Computed values

Within r²SCAN, a freestanding nanowire (growth direction [001], diameter 0.86 nm) of orthorhombic PdSi (Pnma) (24-atom Pd12Si12 repeat unit, axial transport at 300 K) (remark: not checked against measurements; partly reconstructed from the ideal cut) is found to have a ballistic conductance Gb of 2.11 G₀, a ballistic conductance per unit area of 0.283 ×10¹⁵ S/m², a ballistic conductance per area normalized to the bulk value of 0.618 and a conductivity normalised by its bulk value at the same constant τ of 0.295.
A freestanding nanowire (growth direction [110], diameter 0.56 nm) of cubic OsSi (Pm-3m) (8-atom Os4Si4 repeat unit, axial transport at 300 K) was studied in PBEsol on rescaled r2SCAN geometries (remark: not checked against measurements), where its ballistic conductance Gb equals 3.18 G₀, its ballistic conductance per unit area equals 1.01 ×10¹⁵ S/m², its ballistic conductance per area normalized to the bulk value equals 2.14, its conductivity normalised by its bulk value at the same constant τ equals 0.793 and its ratio of majority-spin to total ballistic conductance equals 42 %.
A freestanding nanowire (growth direction [0001], diameter 1.19 nm) of trigonal Al3Ni2 (P-3m1) (40-atom Al24Ni16 repeat unit, axial transport at 300 K) was studied in RPBE on rescaled r2SCAN geometries (remark: not checked against measurements), where its ballistic conductance for a Fermi level shift of -0.2 eV equals 8.93 G₀, its ballistic conductance for a Fermi level shift of -0.1 eV equals 9.24 G₀, its ballistic conductance for a Fermi level shift of +0.1 eV equals 9.50 G₀ and its ballistic conductance for a Fermi level shift of +0.2 eV equals 8.79 G₀.
A freestanding nanowire (growth direction [0001], diameter 1.25 nm) of trigonal Al3Pt2 (P-3m1) (40-atom Al24Pt16 repeat unit, axial transport at 300 K) was studied in PBEsol + non-self-consistent spin-orbit coupling on rescaled r2SCAN geometries (remark: not checked against measurements), where its ballistic conductance Gb equals 6.72 G₀, its ballistic conductance per unit area equals 0.425 ×10¹⁵ S/m², its ballistic conductance per area normalized to the bulk value equals 1.40 and its conductivity normalised by its bulk value at the same constant τ equals 0.528.